pristine monoclinic HfO2(001), surface Hf atom (bonded to 6 O; 0.9 Å below the adsorbate-free surface's top heavy atom) beside reacted H2O2 (split into HO2 (on Hf) and H (on O)), coverage 0.95 per nm² | r²SCAN ΔSCF on r²SCAN+rVV10 geometries (remark: its lab check passed, but had no case like this; the surface is metastable, as it has a lower form; its calibration, in a metal, may not carry over; other products may be lower; less sure for a transition metal in a compound) | Hf 4f7/2 core ionization energy (relative to the vacuum level of the surface with no adsorbate, calibrated using one experimental peak): 22.16 eV